Compound & System & Method & Remark & Result \\
\hline
amorphous InGaZnO4 of low density (5.53 g/cm³) & Ga atom (bonded to 4 O; 3.27 Å from the defect) at an O vacancy holding one H (charge -1; as H on metal; the missing O was bonded to 1 Ga and 3 Zn; nearest metals Zn at 2.0 Å, Ga at 2.2 Å, Zn at 2.5 Å, Zn at 2.5 Å and Zn at 2.7 Å) & DFT-r2SCAN & such values missed their lab check; a learned potential made the glass; it may ionize in a larger cell; metals trap two of the electrons, and in HSE06 such forms are almost never as stable as charge +1 & quadrupole interaction constant C_Q of the ⁷¹Ga nucleus 6.8 MHz; asymmetry parameter of the nuclear quadrupole interaction 0.86 \\
alpha-quartz SiO$_2$(0001) bearing 9.7 geminal silanol groups per square nanometer & surface O atom (bonded to Si, and to O of the adsorbate; 1.8 Å below the adsorbate-free surface's top heavy atom) beside adsorbed atomic O, adsorbed at an areal density of 0.70/nm² & r²SCAN on r²SCAN+rVV10 geometries & at best metastable, as a reacted form is lower; a bond of the surface opens & atoms-in-molecules (AIM) charge on O in the ground state -0.83 e \\